r²SCAN run on Gd-substituted GaN in the layered hexagonal phase, kept flat, with Gd at 41.7% cation-site occupancy, zero stress, one Ga28Gd20N48 special quasirandom structure (SQS) (remark: not checked against measurements) finished: energy relative to the wurtzite phase = 202.7 meV per formula unit
HSE06 on r2SCAN+rVV10 geometries run on Be-substituted ZnO in the layered hexagonal phase, kept flat, with Be at 33.3% cation-site occupancy, zero stress, one Zn32Be16O48 special quasirandom structure (SQS) (remark: not checked against measurements) finished: energy relative to the wurtzite phase = 203.4 meV per formula unit
LDA run on rock salt Al0.67Sc0.33N with Ga on 8.33% of the cation sites, stress-free, one quasi-random Al28Sc16Ga4N48 cell (remark: the same calculation in r2SCAN+rVV10 missed its lab check) finished: energy relative to the wurtzite phase = 48.9 meV per formula unit
r²SCAN run on zb-AlN:In with In on 25% of cation sites, zero stress, one Al36In12N48 special quasirandom structure (SQS) (remark: not checked against measurements) finished: energy relative to the wurtzite phase = 35.0 meV per formula unit
r2SCAN+rVV10 run on layered hexagonal (held flat) AlN with Nd on 8.33% of the cation sites, stress-free, one quasi-random Al44Nd4N48 cell (remark: not checked against measurements) finished: energy relative to the wurtzite phase = 260.5 meV per formula unit
r²SCAN run on zinc blende AlN with Lu on 25% of the cation sites, stress-free, one quasi-random Al36Lu12N48 cell (remark: not checked against measurements) finished: energy relative to the wurtzite phase = 105.0 meV per formula unit
HSE06 on r2SCAN+rVV10 geometries run on Lu-substituted Ga0.75Sc0.25N in the layered hexagonal phase, kept flat, with Lu at 12.5% cation-site occupancy, zero stress, one Ga30Sc12Lu6N48 special quasirandom structure (SQS) (remark: not checked against measurements) finished: energy relative to the wurtzite phase = 189.7 meV per formula unit
r²SCAN run on Mg-Sn co-doped h-BN-like AlN (12.5% Mg, 12.5% Sn of cation sites), constrained to be planar, zero stress, one Al36Mg6Sn6N48 special quasirandom structure (SQS) (remark: not checked against measurements) finished: energy relative to the wurtzite phase = 223.9 meV per formula unit
GGA-PBEsol run on layered hexagonal (held flat) Al0.83Sc0.17N with Y on 16.7% of the cation sites, stress-free, one quasi-random Al32Sc8Y8N48 cell (remark: not checked against measurements) finished: energy relative to the wurtzite phase = 109.4 meV per formula unit
GGA-PBEsol run on In-substituted AlN in the layered hexagonal phase, kept flat, with In at 50% cation-site occupancy, zero stress, one Al24In24N48 special quasirandom structure (SQS) (remark: not checked against measurements) finished: energy relative to the wurtzite phase = 314.0 meV per formula unit
GGA-PBEsol run on rs-ZnO with 4.17 cation% Li and 4.17 cation% In, zero stress, one Zn44Li2In2O48 special quasirandom structure (SQS) (remark: the same calculation in r2SCAN+rVV10 missed its lab check) finished: energy relative to the wurtzite phase = 187.5 meV per formula unit
GGA-PBEsol run on rs-GaN with 16.7 cation% Mg and 16.7 cation% Ti, zero stress, one Ga32Mg8Ti8N48 special quasirandom structure (SQS) (remark: the same calculation in r2SCAN+rVV10 missed its lab check) finished: energy relative to the wurtzite phase = 410.1 meV per formula unit
r²SCAN run on zb-Al0.67Sc0.33N:B with B on 2.08% of cation sites, zero stress, one Al31Sc16BN48 special quasirandom structure (SQS) (remark: not checked against measurements) finished: energy relative to the wurtzite phase = 109.8 meV per formula unit
LDA run on zb-GaN:Dy with Dy on 25% of cation sites, zero stress, one Ga36Dy12N48 special quasirandom structure (SQS) (remark: not checked against measurements) finished: energy relative to the wurtzite phase = 68.4 meV per formula unit
HSE06 on r2SCAN+rVV10 geometries run on layered hexagonal AlN (layers constrained to be planar) doped with 12.5% Zn on the cation sublattice and charge-compensated by 4.17% vacancies on the N sublattice, zero stress, one Al42Zn6N46 special quasirandom structure (SQS) (remark: not checked against measurements) finished: energy relative to the wurtzite phase = 200.7 meV per formula unit
r2SCAN+rVV10 run on Mg-Hf co-doped h-BN-like Al0.67Sc0.33N (2.08% Mg, 2.08% Hf of cation sites), constrained to be planar, zero stress, one Al30Sc16HfMgN48 special quasirandom structure (SQS) (remark: not checked against measurements) finished: energy relative to the wurtzite phase = 62.4 meV per formula unit
LDA run on Y-substituted GaN in the layered hexagonal phase, kept flat, with Y at 8.33% cation-site occupancy, zero stress, one Ga44Y4N48 special quasirandom structure (SQS) (remark: not checked against measurements) finished: energy relative to the wurtzite phase = 406.7 meV per formula unit
r²SCAN run on layered hexagonal (held flat) AlN with Cr on 33.3% of the cation sites, stress-free, one quasi-random Al32Cr16N48 cell (remark: not checked against measurements; a structure has almost no gap, so the k-mesh may be too coarse; an electronic state is unsure; sensitive to the k-mesh or electronic state) finished: energy relative to the wurtzite phase = 33.2 meV per formula unit
r²SCAN run on rs-AlN with 8.33 cation% Ca and 8.33 cation% Hf, zero stress, one Al40Ca4Hf4N48 special quasirandom structure (SQS) (remark: the same calculation in r2SCAN+rVV10 missed its lab check) finished: energy relative to the wurtzite phase = 315.9 meV per formula unit
HSE06 on r2SCAN+rVV10 geometries run on rocksalt (RS) Al0.75Sc0.25N supercell with 12.5 substitutional Zn atoms per 100 cation sites and 4.17 compensating vacancies per 100 N sites, zero stress, one Al30Sc12Zn6N46 special quasirandom structure (SQS) (remark: the same calculation in r2SCAN+rVV10 missed its lab check) finished: energy relative to the wurtzite phase = 125.0 meV per formula unit
HSE06 on r2SCAN+rVV10 geometries run on cubic rocksalt (B1) GaN with 50% scandium substitution on the cation sublattice, zero stress, one Ga24Sc24N48 special quasirandom structure (SQS) (remark: the same calculation in r2SCAN+rVV10 missed its lab check) finished: energy relative to the wurtzite phase = 200.5 meV per formula unit
r²SCAN run on layered hexagonal Zn0.67Mg0.33O (layers constrained to be planar) doped with 4.17% Na on the cation sublattice and charge-compensated by 2.08% vacancies on the O sublattice, zero stress, one Zn30Mg16Na2O47 special quasirandom structure (SQS) (remark: not checked against measurements) finished: energy relative to the wurtzite phase = 36.4 meV per formula unit
HSE06 on r2SCAN+rVV10 geometries run on Li-Ga co-doped h-BN-like ZnO (4.17% Li, 4.17% Ga of cation sites), constrained to be planar, zero stress, one Zn44Li2Ga2O48 special quasirandom structure (SQS) (remark: not checked against measurements) finished: energy relative to the wurtzite phase = 119.5 meV per formula unit
LDA run on cubic rocksalt (B1) Ga0.75Sc0.25N with 16.7% indium substitution on the cation sublattice, zero stress, one Ga28Sc12In8N48 special quasirandom structure (SQS) (remark: the same calculation in r2SCAN+rVV10 missed its lab check) finished: energy relative to the wurtzite phase = 400.6 meV per formula unit